With LAK on r2SCAN geometries, we obtain for an O atom (bonded to 3 In and 1 Ga at 2.00 to 2.23 Å) in amorphous In-Ga-Zn-O (In:Ga:Zn = 3:2:1) (melt-quench model no. 2, without defects) (remark: such values missed their lab check; a learned potential made the glass) a C_Q(¹⁷O) of -2.16 MHz. With r2SCAN, we obtain for interfacial W in the Ru(0001)/β-Si3N4(0001) coincidence-lattice supercell (area per solute 1.58 nm², supercell with 25:3 surface cells, rotation angle 30°, in-plane strains in Si3N4 of 2.6% and 2.6%) (remark: not checked against measurements; an idealized interface, with no sites tried inside the Si3N4; may not be fully relaxed; includes a transfer of charge that parted faces wouldn't have) a solute free-surface segregation energy, Si3N4 fracture surface vs bulk Ru substitutional site (negative if favourable) of 2.48 eV. With harmonic free energies on rev-vdW-DF2, we obtain for PF3 overlayer on δ-Ni2Si(100) with Ni termination (Miller indices for b < a < c) (lateral cell area: 1.05 nm²) (remark: not checked against measurements; rough, and ignores reactions) a thermodynamic equilibrium coverage (T = 200 °C, p = 10 Pa PF3) of 3.8 per nm², a thermodynamic equilibrium coverage (T = 300 °C, p = 10 Pa PF3) of 2.9 per nm² and a thermodynamic equilibrium coverage (T = 400 °C, p = 10 Pa PF3) of 0.0 per nm². With HSE06 ΔSCF on r2SCAN geometries, we obtain for a low-density amorphous structure of InGaZnO4 at 4.75 grams per cubic centimetre (without defects) (remark: such values missed their lab check; a learned potential made the glass) a change in the mean binding-energy difference O 1s less Ga 2p (relative to crystalline β-Ga2O3, mean over 8 quenched samples) of -0.26 eV, a change in the mean binding-energy difference O 1s less Ga 2p (relative to crystalline β-Ga2O3, lowest of 8 quenched samples) of -0.35 eV, a change in the mean binding-energy difference O 1s less Ga 2p (relative to crystalline β-Ga2O3, highest of 8 quenched samples) of -0.14 eV, a between-sample variability (1 s.d.) of the shift in the mean O 1s binding energy referenced to Ga 2p, for 8 quenched samples of 0.07 eV, a change in the mean binding-energy difference O 1s less In 3d (relative to crystalline In2O3, mean over 8 quenched samples) of 0.07 eV and a change in the mean binding-energy difference O 1s less In 3d (relative to crystalline In2O3, lowest of 8 quenched samples) of 0.00 eV. Calculations on As replacing N in alpha-Si3N4 (Wyckoff position 6c, coordinated by 3 Si at an average distance of 1.73 Å) with r2SCAN yield a nearest-neighbor As-Si distance (charge state 0) of 2.14 angstrom, a distance of the As atom from the lattice site, charge 0 of 0.75 angstrom, a nearest-neighbor As-Si distance (charge state -2) of 2.16 angstrom and a distance of the As atom from the lattice site, charge -2 of 0.61 angstrom. Calculations on the surface reaction CH3CHC(C)O* + O* ⟶ CH2CHC(C)O* + OH* on the Ru(10-15) slab with harmonic transition-state theory on r2SCAN+rVV10//rev-vdW-DF2 (remark: the same calculation in rev-vdW-DF2 missed its lab check on barriers) yield a log10 of the forward rate constant in site⁻¹ s⁻¹ at 200 °C and unit coverages of -4.4, a log10 of the forward rate constant in site⁻¹ s⁻¹ at 300 °C and unit coverages of -1.5, a log10 of the forward rate constant in site⁻¹ s⁻¹ at 400 °C and unit coverages of 0.6 and a log10(k_rev/s⁻¹) at 300 °C, per site at unit coverages of -0.8. With HSE06-D3(BJ)//r2SCAN+rVV10, we obtain for the reaction HfCl4 → HfCl3* + Cl* at a full inhibitor layer of trimethoxy(propyl)silane (bound by Si(nPr)(OMe)3 + H* → SiC5H13O2* + CH4O; 2.5 per nm²), less one molecule per cell, on amorphous HfO2 with 6.7 OH/nm² (slab cell with a surface area of 1.19 nm²) (remark: not checked against measurements; one patch of a glass that a learned potential made) an adsorbed-product state energy with respect to the isolated reactants of -1.42 eV. Calculations on Ni(CO)4/NiSi(111) with mixed Ni/Si termination with r2SCAN+rVV10//rev-vdW-DF2 (remark: the same calculation in rev-vdW-DF2 missed its lab check; some starts fell apart, so it may be short-lived) yield an adsorption energy (negative values indicate binding) of -1.47 eV and a formation energy relative to Ni(s), CH4(g), H2O(g) and H2(g) of 7.85 eV.